[r²SCAN] monoclinic GaAg2ScS4 in C2, no. 5, chemically ordered, C2: formation energy from the elements = -0.96 eV atom⁻¹
[optB88-vdW] rhombohedral ZnPt4Hf2Mg in R-3m, no. 166: formation energy from the elements = -0.97 eV atom⁻¹
[MACE-MPA-0 (machine-learned potential)] LaAgC in P4/nmm: formation energy from the elements = 0.40 eV atom⁻¹
[r²SCAN] hexagonal Pb3S2Te in P63mc, no. 186: formation energy from the elements = -0.45 eV atom⁻¹
[GGA-PBEsol] triclinic Cu4Mg4EuCa in P-1, no. 2: formation energy from the elements = -0.09 eV atom⁻¹
[MACE-MPA-0 (machine-learned potential)] Gd6UO12 in R-3: formation energy from the elements = -3.65 eV atom⁻¹
[GGA-PBEsol] orthorhombic Cu3NiCa4 in Pmm2, no. 25: formation energy from the elements = -0.10 eV atom⁻¹
[PET-OMat-S (machine-learned potential)] Pd7AuAl8 in Cm: formation energy from the elements = -0.70 eV atom⁻¹
[PET-MAD-S 1.6 (machine-learned potential)] trigonal W4NbSi3C8 in P3m1, no. 156: formation energy from the elements = 0.24 eV atom⁻¹
[GGA-PBEsol] NbCr3Al2C2 in P3m1: formation energy from the elements = -0.27 eV atom⁻¹
[GGA-PBEsol] orthorhombic GaCo3Mn2 in Cmmm, no. 65: formation energy from the elements = -0.14 eV atom⁻¹
[r²SCAN] monoclinic Hg2Ag4SiGeSe4Te4 in C2, no. 5: formation energy from the elements = -0.20 eV atom⁻¹
[PET-MAD-S 1.6 (machine-learned potential)] orthorhombic Ga6AsSb5 in C222, no. 21: formation energy from the elements = -0.26 eV atom⁻¹
[PET-OMat-S (machine-learned potential)] orthorhombic B3AlP3As in Pmm2, no. 25: formation energy from the elements = -0.21 eV atom⁻¹
[r²SCAN] cubic InSrBaSbO6 in F-43m, no. 216: formation energy from the elements = -2.44 eV atom⁻¹
[TPSS] orthorhombic Zn2NiCoSc2 in Pmma, no. 51 (remark: doubtful: it includes the strain energy of another functional's geometry): formation energy from the elements = -0.35 eV atom⁻¹
[SOGGA] MoIrCo6 in P4/mmm: formation energy from the elements = 0.03 eV atom⁻¹
[r²SCAN] hexagonal SnCoTa in P-62m, no. 189: formation energy from the elements = 0.06 eV atom⁻¹
[BEEF-vdW] orthorhombic MnIr5V2 in Amm2, no. 38 (remark: doubtful: it includes the strain energy of another functional's geometry): formation energy from the elements = -0.44 eV atom⁻¹
[BEEF-vdW] Bi5As4Te in Immm: formation energy from the elements = 0.02 eV atom⁻¹
[SevenNet-l3i5 (machine-learned potential)] tetragonal Ti2LaBaS5 in P4/mmm, no. 123: formation energy from the elements = -1.75 eV atom⁻¹
[rev-vdW-DF2] monoclinic NbWVS6 in Cm, no. 8: formation energy from the elements = -1.07 eV atom⁻¹
[MS-PBEl] tetragonal RuBaPF in P4/nmm, no. 129 (remark: doubtful: it includes the strain energy of another functional's geometry): formation energy from the elements = -1.98 eV atom⁻¹
[PET-MAD-S 1.6 (machine-learned potential)] hexagonal RuZr3Hf3Sb2 in P-62m, no. 189: formation energy from the elements = -0.67 eV atom⁻¹